DFT results

- SiMe3(NHSiMe3) adsorbed on fluorinated rutile SnO2(110), with 4.7 terminal F and 4.7 bridging F per nm², coverage 0.78 per nm², intact: r2SCAN+rVV10 (remark: the gap nearly closes, so it's sensitive to the cell and method) shortest nonbonded distance from adsorbate H to surface F 2.29 Å, largest change in Si-N bond length on adsorption 0.033 Å, largest change in N-H bond length on adsorption 0.012 Å
- Pt(MeCp)Me3 adsorbed on fluorinated rutile TiO2(110), with 5.2 terminal F and 5.2 bridging F per nm², coverage 0.87 per nm², intact: r2SCAN+rVV10 (remark: the gap nearly closes, so it's sensitive to the cell and method; the surface is metastable, as it has a lower form) shortest nonbonded distance from adsorbate H to surface F 2.33 Å, largest change in Pt-C bond length on adsorption -0.032 Å, largest change in C-C bond length on adsorption 0.023 Å